Calculated properties

PdPtAs4 (P-1), 1 + 1 superlattice
functional: PBEsol
direction-averaged hole mass mh (harmonic mean): 0.758 m₀
polycrystalline shear modulus in the Voigt-Reuss-Hill approximation: 47.89 GPa
Young's modulus (Voigt–Reuss–Hill average): 123.3 GPa
maximum phonon frequency at Γ (simulation cell): 279.9 cm⁻¹
Poisson's ratio νH in the Hill approximation: 0.287
polycrystalline P-wave velocity: 4.330 km/s

Y2TaNbO8 (P-4m2), 1 + 1 superlattice
functional: PBEsol
direction-averaged hole mass mh (harmonic mean): 2.721 m₀

GaSbSe3 (Cc)
functional: GLLB-SC
remark: doubtful
direction-averaged hole mass mh (harmonic mean): 1.328 m₀

ordered SnSe0.5S1.5 (C2)
functional: r2SCAN
remark: doubtful
direction-averaged hole mass mh (harmonic mean): 0.670 m₀

MgCd2ZnTe4 (Cm)
functional: PBE
direction-averaged hole mass mh (harmonic mean): 0.217 m₀

Zn4S2TeSe (P-4m2), 3 + 3 superlattice
functional: PBE
direction-averaged hole mass mh (harmonic mean): 0.357 m₀

SrZn2N2 (P-3m1)
functional: GLLB-SC
direction-averaged hole mass mh (harmonic mean): 0.365 m₀

ferroelectric LiTaO3
functional: PBEsol
remark: doubtful
direction-averaged hole mass mh (harmonic mean): 1.861 m₀

ordered AlAs0.5P0.5 (P3m1), 1 + 1 superlattice
functional: PW91
direction-averaged hole mass mh (harmonic mean): 0.335 m₀

NaLiTaNbO6 (R3), 2 + 2 superlattice
functional: PBE
remark: doubtful
direction-averaged hole mass mh (harmonic mean): 2.897 m₀

AgTaO3 (R-3c)
functional: r2SCAN
direction-averaged hole mass mh (harmonic mean): 1.804 m₀

Sn2Ge2Se2TeS (Pm), 2 + 2 superlattice
functional: rVV10
direction-averaged hole mass mh (harmonic mean): 0.378 m₀

Sc2AlInN4 (I-4m2), 1 + 1 superlattice
functional: mBJ
direction-averaged hole mass mh (harmonic mean): 0.729 m₀

CsRbAu2Te2 (Pmm2), 1 + 1 superlattice
functional: PBE
remark: doubtful
direction-averaged hole mass mh (harmonic mean): 0.702 m₀

Cs2CdPbF6 (R-3m), 2 + 2 superlattice
functional: LDA
direction-averaged hole mass mh (harmonic mean): 1.524 m₀

CdMgZn2S4 (P3m1)
functional: revPBE
direction-averaged hole mass mh (harmonic mean): 0.560 m₀

YBiSc2O6 (P-3m1), 1 + 1 superlattice
functional: PBE
direction-averaged hole mass mh (harmonic mean): 1.653 m₀

PbBrCl (Cmmm), 1 + 1 superlattice
functional: PBE
direction-averaged hole mass mh (harmonic mean): 1.130 m₀

Ba2Sr2TeSe3 (P4mm), 2 + 2 superlattice
functional: PBE
direction-averaged hole mass mh (harmonic mean): 0.419 m₀

Al3PSb2 (Imm2)
functional: LDA
direction-averaged hole mass mh (harmonic mean): 0.285 m₀

ordered Sc0.5In0.5N (P3m1), 4 + 4 superlattice
functional: PBE
direction-averaged hole mass mh (harmonic mean): 1.251 m₀

Mg2TlInH6 (P4/mmm), 2 + 2 superlattice
functional: PBE
remark: doubtful: the gap is so narrow that the bands may be inverted
direction-averaged hole mass mh (harmonic mean): 0.363 m₀

BaSrTi2O6 (P4/mmm), 2 + 2 superlattice
functional: PBE
remark: doubtful
direction-averaged hole mass mh (harmonic mean): 1.266 m₀

Ca2Mg2As2IBr (Pmm2), 1 + 1 superlattice
functional: PBEsol
direction-averaged hole mass mh (harmonic mean): 1.745 m₀

cubic SrTiO3 (Pm-3m)
functional: PBEsol+U
remark: doubtful
direction-averaged hole mass mh (harmonic mean): 1.093 m₀

K4Cl2IBr (P2/m), 3 + 3 superlattice
functional: LDA
remark: doubtful
direction-averaged hole mass mh (harmonic mean): 1.832 m₀

BaSrZr2O6 (Pmma), 2 + 2 superlattice
functional: PBE
remark: doubtful
direction-averaged hole mass mh (harmonic mean): 1.302 m₀

HfSn3Se4S4 (R3m), 1 + 1 superlattice
functional: LAK
direction-averaged hole mass mh (harmonic mean): 0.590 m₀

Al2InGaP2As2 (P3m1), 3 + 3 superlattice
functional: LDA
direction-averaged hole mass mh (harmonic mean): 0.267 m₀

Zn2Cd2S2TeSe (P-42_1m), 2 + 2 superlattice
functional: PBE
direction-averaged hole mass mh (harmonic mean): 0.217 m₀

MgZnCd2O4 (P-4m2), 1 + 1 superlattice
functional: PBEsol
direction-averaged hole mass mh (harmonic mean): 0.289 m₀
polycrystalline shear modulus in the Voigt-Reuss-Hill approximation: 27.07 GPa
Young's modulus (Voigt–Reuss–Hill average): 75.43 GPa
C11: 168.9 GPa
C12: 71.02 GPa
C13: 110.0 GPa

cubic perovskite SrSnO3
functional: PBE
remark: doubtful
direction-averaged hole mass mh (harmonic mean): 1.034 m₀